Simulation summary

Within rVV10, W2MoS6 (space group P3m1) ((0001) biaxial strain, ε = -1.5%) is found to have an elastic strain energy of 7.139 meV atom⁻¹ and a mean in-plane stress σ∥ (positive = tensile) of -4.201 GPa. Within DFT-PBE, Pd5Hg (space group P3m1) ((11-20) biaxial strain, ε = +0.5%) is found to have an elastic strain energy of 0.425 meV atom⁻¹ and a mean in-plane stress σ∥ (positive = tensile) of 0.795 GPa. Al4PAs2Sb (space group Pmm2) (+2.4% uniaxial deformation along [100]) was studied in PET-MAD-S 1.6 (machine-learned potential), where its elastic strain energy equals 3.881 meV atom⁻¹ and its uniaxial normal stress (compression negative) equals 2.176 GPa. LaFeO3 (space group Pnma) ((010) biaxial strain, ε = +0.75%) was studied in PET-OMat-S (machine-learned potential), where its elastic strain energy equals 1.110 meV atom⁻¹ and its mean in-plane stress σ∥ (positive = tensile) equals 1.906 GPa. Ba3HfTi2O9 (space group P4mm) (-2% uniaxial deformation along [001]) was studied in DFT-PBE, where its elastic strain energy equals 1.692 meV atom⁻¹ and its uniaxial normal stress (compression negative) equals -2.329 GPa. Within MACE-MPA-0+D3(BJ) (machine-learned potential), Ba2CaTi3O9 (space group Amm2) ((001) biaxial strain, ε = -1.5%) is found to have an elastic strain energy of 6.364 meV atom⁻¹ and a mean in-plane stress σ∥ (positive = tensile) of -5.553 GPa. Within AM05, HfO2 (space group P4_2/nmc) (+1.2% uniaxial deformation along [001]) is found to have an elastic strain energy of 1.438 meV atom⁻¹ and a uniaxial normal stress (compression negative) of 3.409 GPa. Cd2SeS (space group P-4m2) (+2% axial strain along [100] at fixed cross-section) was studied in CHGNet 0.3.0+D3(BJ) (machine-learned potential), where its elastic strain energy equals 2.094 meV atom⁻¹ and its uniaxial normal stress (compression negative) equals 1.194 GPa. Within rigid-ion Morse (force field), cubic BaSnO3 (+1% uniaxial deformation along [001]) is found to have an elastic strain energy of 0.909 meV atom⁻¹ and a uniaxial normal stress (compression negative) of 2.049 GPa. Within DFT-PBEsol, gray antimony (Sb) ((0001) biaxial strain, ε = +1%) is found to have an elastic strain energy of 1.885 meV atom⁻¹ and a mean in-plane stress σ∥ (positive = tensile) of 0.988 GPa. Within rev-vdW-DF2, PbTiCSe (space group R3m) ((0001) biaxial strain, ε = -1.5%) is found to have an elastic strain energy of 2.876 meV atom⁻¹ and a mean in-plane stress σ∥ (positive = tensile) of -1.220 GPa. Within DFT-PBE, Ge3SiO8 (space group P2/m) (-0.8% uniaxial strain along [001]) is found to have an elastic strain energy of 0.433 meV atom⁻¹ and a uniaxial normal stress (compression negative) of -1.596 GPa.